Ba2HfPbO6 (space group P4/mmm), 2.5 GPa by DFT-r2SCAN → calculated smallest direct gap 1.390 eV
Pb2HfTiO6 (space group P4/mmm) by DFT-HSE06 → calculated smallest direct gap 2.848 eV